Computed values

Within r2SCAN+U ΔSCF, Ba2Ca(BO3)2 [C2/m] is found to have a Stokes shift of Ce³⁺ of 0.51 eV.

Within PBEsol ΔSCF, trigonal BaGe$_4$O$_9$ [P321, no. 150] is found to have a Stokes shift of Ce³⁺ of 0.17 eV.

Within r2SCAN+U ΔSCF, orthorhombic KCaI$_3$ [Cmcm, no. 63] is found to have a Stokes shift of Ce³⁺ of 0.10 eV.